DFT results

(112̄0) SnPb₄S₅ surface (space group #166), 8.3 Å film | HSE06 | IP 4.7 eV